| compound | space group | functional | average volume per atom [A^3/atom] |
|---|---|---|---|
| NiRuSe$_4$ | P2$_1$/c | r2SCAN | 18.0 |
| ScZrGe4 | Pmmn | r2SCAN | 18.2 |
| SrCu2O2 | I41/amd | r2SCAN+rVV10 | 14.3 |
| CaY$_2$Te$_4$ | C2/m | r2SCAN | 35.3 |
| beta-krypton difluoride | - | r2SCAN+D4 | 19.8 |
| Ba4Zr3O10 | I4/mmm | r2SCAN | 15.7 |
| Ni6O7 | P-1 | r2SCAN | 9.4 |
| Sn(PO$_4$)F | Pnma | r2SCAN | 12.8 |
| Mg$_2$Ag$_6$In | P4$_2$/mnm | r2SCAN | 18.0 |
| KLaSiSe$_4$ | P2$_1$ | r2SCAN | 29.8 |
| ScAsS | Pnma | r2SCAN | 19.8 |
| ordered Cd$_{0.2}$Zn$_{0.8}$S | R3m | r2SCAN+rVV10 | 20.4 |